formula	space group	case	theory	result
X2-Sc2SiO5	C2/c	(10-1) surface, slab: large	the study of adsorption in HSE06 (starting from r2SCAN's structures)	HSE06 adsorption energy of OH 2.00 eV
IrOsLaB2	No. 43	-	DFT-r2SCAN	volumetric mass density 11.73 g/cm^3; energy relative to competing phases -23 meV atom⁻¹; crystal binding energy relative to isolated atoms 7.03 eV/atom; electronic density of states at the Fermi level N(EF) 0.23 per eV per atom